Computed values

D022 VNi3 [I4/mmm, #139], (001) biaxial strain, ε = -0.75% | PBEsol (remark: without LO-TO splitting) | highest phonon wavenumber at q = 0 (without LO–TO splitting) 288 cm^-1